Task: estimate the PBEsol result for LuNi2 [Fd-3m] (on the lattice of ScNi2).
Answer: density of states N(E) averaged over approximately E_F ± 0.2 eV 0.549 states/eV per atom and maximum site-projected spin moment 0.000 Bohr magnetons

Task: estimate the r²SCAN result for Ge2MnReO6 [Fm-3m] (remark: doubtful).
Answer: density of states N(E) averaged over approximately E_F ± 0.2 eV 0.338 states/eV per atom, DOS spin polarization near E_F -14.28 % and maximum site-projected spin moment 3.390 Bohr magnetons

Q: What does r²SCAN give for zirconium monosulfide [P4/nmm] (uniaxial [100] strain of +2%, laterally clamped)?
A: The density of states N(E) averaged over approximately E_F ± 0.2 eV is 0.659 states/eV per atom, the avg. Fermi velocity v_F is 4.768 10⁵ m/s, the strain energy per atom is 4.450 meV/atom and the axial stress under uniaxial loading (tensile positive) is 3.979 GPa.

Q: What does TPSS give for C40 vanadium disilicide?
A: The density of states N(E) averaged over approximately E_F ± 0.2 eV is 0.573 states/eV per atom.